Calculated properties

rhenium cluster containing 6 atoms, supported on iridium(111) (unreacted on the surface) was studied in PBEsol (remark: the same calculation in r2SCAN+rVV10 missed its lab check), where its energy difference between heaped or upright and flat-lying structures (former minus latter) equals 0.87 eV.
Within PBE0-D3(BJ)/SMD//B3LYP-D4, the aqueous cleavage of the Ge-O bond of Ge(OH)F2-OSiH3 (a cluster model of SiGe's oxide) by H3PO4 (3 further explicit waters, etchant at 1 mol/L, associative path) (remark: this method missed its lab check) is found to have a G(INT4, adduct) − G(separated reactants) at 25 °C of 7.0 kJ mol⁻¹, a G(TS5, Ge–O cleavage) − G(separated reactants) at 25 °C of 17.7 kJ mol⁻¹ and a free energy of the product complex with respect to the isolated reactants at 25 °C of 3.2 kJ mol⁻¹.
Within r2SCAN+rVV10, the reaction Si-O + CH3OH → Si-OCH3 + H-O of one molecule with one Si-O bond in H-free amorphous silicon oxycarbide with 9 at.% C (Si42C10O64 model) (scission of a representative 1.66 Å bond, with 3 O and 1 C around the attacked silicon and 2 Si subtending 129° at the leaving oxygen) (remark: not checked against measurements; the glass is a bond-switching model) is found to have an energy of the unreacted molecule adjacent to the bond vs. the isolated molecule and guest-free glass of -0.66 eV.
Within ωB97M-V/C-PCM//B3LYP-D4, the wet-etch step in which aqueous HF2⁻ breaks the Si-Ge bond of the SiGe cluster model Si(GeH3)(OH)F-GeH3 (microsolvated by 3 extra waters, 1 mol/L etchant, associative route) (remark: this method missed its lab check) is found to have a ΔGRC relative to isolated reactants (T = 25 °C) of 21.7 kJ mol⁻¹, a relative Gibbs energy of TS1 (Si-F formation, 25 °C, separated reactants taken as zero) of 27.1 kJ mol⁻¹, a relative free energy ΔG of the adduct IM1 at 25 °C (separated reactants taken as zero) of 5.2 kJ mol⁻¹, a Gibbs free energy of the second intermediate (bond cleaved, new group on the central atom) relative to the separated reactants at 25 °C of 20.9 kJ mol⁻¹, a free energy of the H-transfer transition state TS3 relative to the isolated reactants at 25 °C of 24.7 kJ mol⁻¹ and a free energy of the product complex with respect to the isolated reactants at 25 °C of -110.8 kJ mol⁻¹.
Within harmonic transition-state theory on rev-vdW-DF2, the Ru(CH2CHCHCH2)(CO)2* fragmentation step giving Ru(CO)2* + CH2CHCHCH2* on an Ru(0001) slab (remark: this method missed its lab check on barriers; a ligand is bound by another atom than usual; the saddle has no imaginary mode on a rigid slab) is found to have a log₁₀(k_−1/s⁻¹), reverse step, per site with θ = 1 for each reacting adsorbate, T = 300 °C of 7.6.
An F atom (in F4Mo; bonded to Mo; F-Mo 1.86 Å) of reacted MoF6 (split into F4Mo (on Hf and O) and 2 × F (on Hf)) on bare (001) surface of monoclinic HfO2 (surface concentration Γ = 0.95 nm⁻²) was studied in r2SCAN ΔSCF on r2SCAN+rVV10 geometries (remark: not checked against measurements; the surface is metastable, as it has a lower form; other products may be lower), where its F 1s XPS chemical shift referenced to the F atom bonded to Mo in the free MoF6 molecule equals -2.44 eV, its initial-state contribution to the F 1s core-level shift relative to F bonded to Mo in gas-phase MoF6 equals -0.97 eV and its screening contribution to the F 1s binding energy shift with respect to F bound to Mo in gaseous MoF6 equals -1.47 eV.
the protonolysis reaction SiCl(NH2)3(g) + NH3(g) → Si(NH2)4(g) + HCl(g) was studied in ωB97X-D3(BJ), where its length of the new silicon–nitrogen bond in the first reaction product equals 1.72 Å, its first-product Mayer bond order for the newly created Si–N bond equals 1.18, its Si Hirshfeld charge (first product) equals 0.46 e, its distance between the newly bonded H and Cl atoms in the second product equals 1.28 Å and its second-product Mayer bond order for the newly created H–Cl bond equals 0.99.
the sublimation 1/2 Al2(NHtBu)2(NMe2)4(s) → AlC8H22N3(g) (crystalline molecular solid, P21/c symmetry, primitive-cell Z = 2) was studied in r2SCAN+rVV10//rev-vdW-DF2 (remark: the same calculation in rev-vdW-DF2 missed its lab check on differences between like compounds), where its molar sublimation enthalpy Δ_subH_m(298 K) equals 195.7 kJ mol⁻¹.
Within PBE0-D3(BJ) on r2SCAN+rVV10 geometries, the reaction Ga-O + H2 → Ga-H + H-O of one molecule with one Ga-O bond in Ga2O3 in the amorphous state (attack at the Ga of one GaO4 unit, 1.87 Å bond taken as typical, leaving O shared by 3 Ga at 111° and 121° to this bond) (remark: the same calculation in r2SCAN+rVV10 missed its lab check on reaction energies; a learned potential made the glass; other bonds change too; the search is unsure in glasses with a metal; reducing the cations instead may be far more favourable) is found to have a product-state energy with the free molecule plus empty glass as the zero of energy (negative = more stable) of 1.14 eV.
Within HSE06 ΔSCF, an N atom (bonded to 3 N at 1.52 to 1.54 Å; 0.2 Å from the defect's centre; 6.0 Å into the GaN from the interface at the Ga face (0001) of GaN) at a Ga vacancy (charge +3; 6.1 Å into the GaN from the interface at the Ga face (0001) of GaN) in a stack of Al2O3/GaN(0001) interface (remark: atoms' shifts narrowly missed their lab check; one small model of the interface; the glass has partly ordered; atoms move off their sites) is found to have a N 1s CLS vs. the same atom with the defect absent of 5.06 eV.
Within DD-PBE0 on HSE06 geometries, the complex formed by a Si atom occupying an Al lattice site and a Si atom occupying an Al lattice site (Si_Al–Si_Al) in θ-aluminium oxide in C2/m (charge +1, spin 1/2, on the Al site with 4 O at a mean 1.77 Å and the Al site with 4 O at a mean 1.77 Å, about Cs symmetry, nucleus: Al with 6 O at 1.85 to 1.99 Å, 3.28 Å from the atom with the most spin, mean of 2 alike) (remark: this charge is never the stable one; the isotropic part lacks core polarization) is found to have an a_iso(²⁷Al) of 27.5 MHz and an axial part b of the aluminum-27 hyperfine interaction (A∥ = A_iso + 2b) of 1.65 MHz.
The reaction Hf* + 4 F* + CH3COOH(g) → Hf vacancy + HfF3(CH3COO)(g) + HF(g) at a top Hf atom (originally bonded to 6 F; already out on the surface, 6.3 Å from its lattice site) on m-HfO2(-111) fluorinated to 18.3 F per nm² (on a reconstructed surface, cell area 1.31 nm²) was studied in rev-vdW-DF2//r2SCAN+rVV10 (remark: r2SCAN+rVV10 missed its lab check on which materials etch; the surface has many rebuilt forms, and lower ones may exist; the surface is metastable, as it has a lower form), where its total reaction energy per atom removed equals 2.15 eV.